[r2SCAN] Li2ZnSe2 in P3m1: electronic permittivity behind the polarons = 5.42, static permittivity behind the polarons = 12.7